First-principles data

| crystal | symmetry | method | electronic DOS in a window of about ±0.2 eV centered on the Fermi energy [states/eV per atom] |
|---|---|---|---|
| Au5 La1 | P6/mmm | PBEsol+SOC | 0.458 |
| HfNb2WC4 | R3m | HSE12s | 0.254 |